{"compound": "NH2/H-terminated Si(100)-(2×1) (one of each per dimer, all NH2 on the same side of the dimer row)", "system": "surface Si atom (bonded to H and 2 Si, and to C of the adsorbate; 1.6 Å below the adsorbate-free surface's top heavy atom) beside reacted HCOOH (inserted into a surface Si-Si bond), 0.85 nm⁻² coverage", "method": "r2SCAN ΔSCF on r2SCAN+rVV10 geometries", "remark": "other products may be lower", "Si 2p3/2 BE (vs. E_vac of the adsorbate-free surface, one-point calibration to experiment) [eV]": 103.84, "Si 2p3/2 core-level shift with respect to the substrate line [eV]": 0.59, "initial-state Si 2p3/2 chemical shift referenced to the substrate signal [eV]": 0.13, "Si 2p3/2 final-state shift vs. the substrate line [eV]": 0.46}
{"compound": "bare (0001)-oriented β-Si3N4 surface", "system": "surface Si atom (bonded to 3 N, and to O of the adsorbate; 0.3 Å below the adsorbate-free surface's top heavy atom; Si-N 1.70 to 1.78 Å, Si-adsorbate O 1.71 Å) beside intact adsorbed hexafluoroacetylacetone (enol), 0.67 nm⁻² coverage", "method": "HSE06 ΔSCF on r2SCAN+rVV10 geometries", "remark": "its lab check passed, but had no case like this; the surface is metastable, as it has a lower form; at best metastable, as a reacted form is lower", "Si 2p3/2 BE (vs. E_vac of the adsorbate-free surface, one-point calibration to experiment) [eV]": 108.02, "Si 2p3/2 core-level shift with respect to the substrate line [eV]": 1.21}